An O atom (bonded to 1 Ga and 2 Zn; 3.32 Å from the defect) at an O vacancy holding one H (charge +1; as H on metal; the missing O was bonded to 1 In, 2 Ga and 1 Zn; nearest metals Ga at 1.8 Å, Zn at 2.1 Å, In at 2.3 Å, Ga at 2.3 Å and Ga at 3.4 Å) in amorphous InGaZnO4 (a-InGaZnO4) was studied in HSE06 on r²SCAN geometries (remark: such values missed their lab check; a learned potential made the glass), where its nuclear quadrupole coupling constant C_Q of ¹⁷O equals -4.53 MHz.